First-principles data

r2SCAN predicts that orthorhombic Al4Ba3 (Immm) has an asymptotic Curie temperature of 27 K.